DFT results

## PdAsS (space group No. 29)
r2SCAN results
absolute value of the nuclear quadrupole coupling constant of sulfur: 12.4 MHz
position of the highest-frequency peak in the sulfur NQR spectrum: 6.24 MHz